Calculated properties

## CuInP2S6-type CuInP2Se6 monolayer, ε_biaxial = +1%, nonpolar geometry using the polar state's lattice vectors
GGA-PBEsol results
remark: not checked against measurements
energy relative to the polar form: 82.76 meV per 10-atom cell